Relaxed structures from a DFT study of the gas-phase reaction Mo(N(CH3)2)4 + cyclo[OSiH2OSiH2] → Mo(OSiH2OSiH2N(CH3)2)(N(CH3)2)3; second reactant: a molecular model of a siloxane ring of two Si, surface modeled: silica

They can include metastable forms and fragments. Learned potentials proposed many of the starting structures.

A free molecule (8 C, 28 H, 1 Mo, 4 N, 2 O and 2 Si atoms, singlet), relaxed in ωB97X-D3(BJ):
45
pbc="F F F"
Mo 0.112 1.043 -0.065
C 0.442 -3.33 -0.075
H 1.193 -4.112 -0.294
H 0.981 -2.409 0.215
H -0.151 -3.669 0.787
N -0.417 -3.111 -1.222
C 0.292 -2.678 -2.414
H -0.408 -2.563 -3.256
H 1.055 -3.422 -2.709
H 0.795 -1.706 -2.263
Si -2.108 -2.928 -1.117
H -2.563 -3.667 0.085
H -2.705 -3.451 -2.373
O -2.645 -1.38 -0.953
Si -2.394 0.017 -1.773
H -3.336 1.013 -1.203
H -2.688 -0.212 -3.212
O -0.859 0.523 -1.646
C 1.335 3.489 -1.011
H 0.873 4.44 -1.338
H 1.325 2.811 -1.883
H 2.39 3.698 -0.748
N 0.6 2.895 0.093
C 0.644 3.706 1.295
H 0.156 4.687 1.136
H 1.685 3.902 1.617
H 0.124 3.194 2.118
C -2.181 1.683 1.703
H -2.053 2.623 1.148
H -2.134 1.903 2.786
H -3.19 1.286 1.485
N -1.146 0.73 1.32
C -1.345 -0.563 1.963
H -2.344 -0.974 1.733
H -0.591 -1.278 1.607
H -1.254 -0.475 3.062
C 2.737 -0.081 -0.577
H 3.633 0.521 -0.328
H 2.366 0.25 -1.563
H 3.06 -1.134 -0.692
N 1.693 0.05 0.423
C 2.159 -0.264 1.761
H 1.356 -0.1 2.492
H 3.023 0.366 2.05
H 2.482 -1.321 1.836

A free molecule (8 C, 28 H, 1 Mo, 4 N, 2 O and 2 Si atoms, triplet), relaxed in ωB97X-D3(BJ):
45
pbc="F F F"
Mo -0.398 -0.09 0.195
C 1.814 1.429 2.252
H 1.177 2.322 2.349
H 1.404 0.66 2.916
H 2.833 1.697 2.584
N 1.816 0.955 0.851
C 2.427 2.001 0.007
H 3.437 2.268 0.369
H 1.815 2.915 0.022
H 2.511 1.659 -1.029
Si 2.816 -0.512 0.694
H 3.202 -0.708 -0.714
H 4.048 -0.233 1.486
O 2.088 -1.823 1.321
Si 0.778 -2.013 2.321
H 1.257 -2.006 3.728
H 0.183 -3.331 1.988
O -0.203 -0.768 2.047
C -2.394 -1.76 -1.422
H -3.433 -1.402 -1.585
H -2.421 -2.862 -1.545
H -1.773 -1.341 -2.225
N -1.892 -1.377 -0.121
C -2.838 -1.723 0.92
H -3.807 -1.195 0.788
H -2.44 -1.463 1.909
H -3.061 -2.809 0.914
C 1.044 0.156 -2.462
H 0.823 1.209 -2.236
H 0.528 -0.09 -3.411
H 2.133 0.053 -2.651
N 0.583 -0.707 -1.397
C 0.716 -2.112 -1.731
H 0.226 -2.357 -2.693
H 0.266 -2.738 -0.948
H 1.784 -2.393 -1.821
C -0.976 2.852 0.311
H -0.815 3.505 -0.57
H -1.726 3.346 0.957
H -0.04 2.799 0.876
N -1.422 1.527 -0.077
C -2.749 1.594 -0.672
H -3.097 0.6 -0.965
H -3.478 2.024 0.041
H -2.744 2.242 -1.569

An intermediate (8 C, 28 H, 1 Mo, 4 N, 2 O and 2 Si atoms, singlet), relaxed in ωB97X-D3(BJ):
45
pbc="F F F"
Mo 0.218 -0.128 -0.07
C 0.272 -1.705 -2.532
H 1.329 -1.625 -2.241
H 0.181 -1.382 -3.586
H -0.013 -2.774 -2.488
N -0.57 -0.894 -1.657
C -1.971 -1.076 -2.004
H -2.114 -0.91 -3.087
H -2.331 -2.096 -1.773
H -2.606 -0.351 -1.483
C 2.161 1.033 -2.029
H 2.984 0.495 -2.537
H 2.446 2.101 -1.984
H 1.256 0.941 -2.645
N 1.925 0.48 -0.703
C 3.081 0.647 0.164
H 2.876 0.22 1.156
H 3.351 1.714 0.289
H 3.967 0.133 -0.256
C 1.721 -2.434 0.893
H 1.349 -3.434 0.598
H 2.327 -2.041 0.064
H 2.386 -2.572 1.766
N 0.623 -1.525 1.209
C -0.21 -2.086 2.263
H 0.425 -2.435 3.097
H -0.902 -1.333 2.656
H -0.8 -2.955 1.912
C -0.025 2.926 -0.261
H 1.053 3.14 -0.189
H -0.583 3.83 0.045
H -0.273 2.709 -1.309
N -0.388 1.791 0.59
C 0.129 1.996 1.951
H 1.232 2.009 1.96
H -0.219 1.184 2.605
H -0.235 2.953 2.363
O -3.973 0.883 0.834
Si -2.329 1.526 0.611
H -2.454 2.607 1.629
H -2.439 1.94 -0.81
O -1.869 -0.133 0.932
Si -3.452 -0.613 1.185
H -3.649 -1.055 2.59
H -3.888 -1.703 0.281

An intermediate (8 C, 28 H, 1 Mo, 4 N, 2 O and 2 Si atoms, singlet), relaxed in ωB97X-V:
45
pbc="F F F"
Mo 0.216 -0.138 -0.082
C 0.286 -1.706 -2.567
H 1.346 -1.632 -2.278
H 0.193 -1.372 -3.62
H -0.003 -2.776 -2.535
N -0.558 -0.902 -1.684
C -1.959 -1.083 -2.044
H -2.092 -0.907 -3.129
H -2.318 -2.109 -1.828
H -2.602 -0.365 -1.519
C 2.186 1.025 -2.026
H 3.016 0.485 -2.525
H 2.475 2.093 -1.974
H 1.288 0.938 -2.657
N 1.933 0.469 -0.7
C 3.094 0.632 0.167
H 2.893 0.208 1.163
H 3.369 1.699 0.289
H 3.977 0.115 -0.257
C 1.73 -2.442 0.919
H 1.367 -3.454 0.646
H 2.344 -2.066 0.086
H 2.387 -2.555 1.804
N 0.619 -1.534 1.205
C -0.211 -2.087 2.269
H 0.427 -2.393 3.12
H -0.929 -1.343 2.635
H -0.771 -2.986 1.939
C -0.057 2.93 -0.272
H 1.024 3.148 -0.221
H -0.61 3.834 0.049
H -0.328 2.719 -1.318
N -0.403 1.789 0.586
C 0.146 2.01 1.938
H 1.25 2.03 1.923
H -0.184 1.204 2.613
H -0.212 2.972 2.348
O -3.998 0.91 0.957
Si -2.367 1.547 0.667
H -2.433 2.611 1.711
H -2.525 2.001 -0.74
O -1.906 -0.134 0.896
Si -3.486 -0.612 1.202
H -3.632 -1.13 2.589
H -3.98 -1.642 0.253

The reactants' complex (8 C, 28 H, 1 Mo, 4 N, 2 O and 2 Si atoms, singlet), relaxed in ωB97X-D3(BJ):
45
pbc="F F F"
Mo -0.383 -0.032 0.201
C -1.128 -1.515 -2.377
H -0.053 -1.43 -2.577
H -1.675 -1.176 -3.277
H -1.369 -2.584 -2.224
N -1.508 -0.703 -1.226
C -2.957 -0.759 -1.035
H -3.486 -0.334 -1.909
H -3.308 -1.8 -0.907
H -3.257 -0.187 -0.144
C 1.056 1.777 -1.698
H 1.97 2.281 -2.046
H 0.244 2.519 -1.608
H 0.774 1.03 -2.452
N 1.301 1.116 -0.405
C 1.788 2.097 0.574
H 1.862 1.637 1.569
H 1.101 2.956 0.632
H 2.79 2.46 0.287
C -1.479 -1.493 2.496
H -1.165 -1.49 3.557
H -2.19 -0.668 2.348
H -2.013 -2.445 2.311
N -0.319 -1.353 1.614
C 0.567 -2.501 1.782
H 0.032 -3.449 1.58
H 1.432 -2.451 1.112
H 0.939 -2.544 2.822
C -2.144 2.403 0.147
H -1.68 3.407 0.116
H -3.156 2.519 0.58
H -2.25 2.037 -0.885
N -1.349 1.468 0.934
C -1.181 1.936 2.305
H -0.725 2.943 2.341
H -0.538 1.244 2.868
H -2.158 1.995 2.82
O 3.143 -2.061 -0.766
Si 3.962 -1.452 -2.042
H 3.638 -2.066 -3.357
H 5.439 -1.403 -1.889
O 3.24 0.038 -1.837
Si 2.351 -0.496 -0.488
H 0.996 -1.192 -0.741
H 2.846 -0.28 0.893

The reactants' complex (8 C, 28 H, 1 Mo, 4 N, 2 O and 2 Si atoms, singlet), relaxed in ωB97X-V:
45
pbc="F F F"
Mo -0.351 -0.031 0.212
C -1.031 -1.522 -2.387
H 0.044 -1.414 -2.587
H -1.583 -1.198 -3.291
H -1.248 -2.598 -2.234
N -1.433 -0.718 -1.239
C -2.883 -0.794 -1.062
H -3.41 -0.377 -1.943
H -3.222 -1.841 -0.938
H -3.203 -0.224 -0.175
C 1.069 1.85 -1.632
H 1.988 2.352 -1.977
H 0.272 2.605 -1.504
H 0.764 1.136 -2.41
N 1.322 1.142 -0.364
C 1.801 2.091 0.651
H 1.88 1.599 1.633
H 1.108 2.945 0.738
H 2.802 2.474 0.379
C -1.499 -1.492 2.462
H -1.234 -1.477 3.537
H -2.215 -0.675 2.278
H -2.013 -2.452 2.261
N -0.302 -1.343 1.632
C 0.592 -2.475 1.853
H 0.081 -3.435 1.642
H 1.486 -2.421 1.217
H 0.922 -2.5 2.909
C -2.148 2.391 0.112
H -1.7 3.404 0.085
H -3.169 2.496 0.529
H -2.234 2.023 -0.923
N -1.354 1.471 0.915
C -1.214 1.946 2.286
H -0.771 2.961 2.329
H -0.574 1.264 2.868
H -2.202 1.998 2.785
O 3.054 -2.077 -0.796
Si 3.799 -1.522 -2.144
H 3.353 -2.147 -3.419
H 5.284 -1.523 -2.101
O 3.142 -0.005 -1.91
Si 2.342 -0.484 -0.486
H 0.946 -1.143 -0.645
H 2.947 -0.259 0.851
